Calculated properties

With r2SCAN, we obtain for intermetallic Sm3Mg2In (space group P-3m1, trigonal) a shear modulus G of 24 GPa and a Young modulus of 61 GPa.
With isotropic Eliashberg theory in r2SCAN, we obtain for intermetallic Rh2Zn3 (space group I4/mmm, tetragonal) (spin-orbit: if heavy) a Tc (iso. Eliashberg, r2SCAN, incl. any SOC correction) of 0.0 K.
With PET-MAD, anharmonic (SCPH), on a structure that the potential relaxed and DFT didn't, we obtain for the titanium tin oxide Ti3Sn2O10 (space group Cmm2, orthorhombic) (temperature: 300) a lowest static mode wavenumber in the superlattice at 300 K from SCPH using a machine-learned force field of 52 1/cm, a static ω of the softest cell-doubling phonon (T = 300 K, SCPH, ML potential) of 52 1/cm, a static ω(Γ) of the lowest optical mode, if IR-active, at T = 300 K (SCPH, MLIP) of 56 1/cm, a degree of anharmonicity at 300 K with zero-point vibrations included (SCPH, ML potential) of 0.27, a vibrational free energy F_vib at T = 300 K (SCPH, ML potential) of 47.3 meV atom⁻¹ and a lowest temperature of dynamical stability from SCPH with an MLIP of 60 K.
Calculations on a (101)-oriented surface of strontium zinc iridium oxide Sr2ZnIrO6 (space group I4/m, tetragonal) with r2SCAN yield a surface energy of 1.06 J m-2.
With the Boltzmann equation for a metal (r2SCAN, scaled by Ziman's formula, with PBEsol's spin-orbit correction), we obtain for intermetallic TaMo7 (space group Immm, orthorhombic) a phonon-limited electrical resistivity at 77 K from the Ziman formula of 0.70 uOhm cm.
With r2SCAN+rVV10, we obtain for the europium cadmium iodide EuCd2I6 (space group R-3m, rhombohedral) a ΔEf of -1.06 eV/atom.
Calculations on ScCr(BO3)2 (space group R-3, rhombohedral) with HSE06, on the structure from r2SCAN yield an electronic part of the relative permittivity (εel) of 3.70.
Calculations on TiTe4 (space group P4/mcc) with r2SCAN+rVV10 yield a K0 of 34 GPa.